DFT results

amorphous InGaZnO4 with one O atom replaced by F, arithmetic mean of 4 sites, each with 2 Ga and 1 Zn adjacent to the replaced O atom; HSE06 (remark: a learned potential made the glass; not checked against measurements; some of the neutral vacancies are shallow in r2SCAN, and may ionise in a larger cell); Fermi level, counted upwards from the conduction band minimum, at which the ion takes two electrons and parts into a neutral O vacancy and a distant ion (charge +1): 0.52 eV